According to hybrid DFT (HSE06), RhNiCo2W2 [C2] (-1.6% biaxial strain in the (001) plane) has a calculated VBM–CBM gap of 0.00 eV.